[r²SCAN ΔSCF on r²SCAN+rVV10 geometries] bare hexagonal La₂O₃(0001) surface, surface O atom (bonded to 3 La, and to Si of the adsorbate; 0.6 Å above the adsorbate-free surface's top heavy atom) beside reacted SiHCl3 (split into Cl2HSi (on La and O) and Cl (on La)), adsorbed at a surface density of 0.83 × 10¹⁴ per cm² (remark: its lab check passed, but had no case like this; the substrate's O line converged slowly; other products may be lower): initial-state contribution to the substrate-referenced oxygen 1s binding-energy shift = 1.64 eV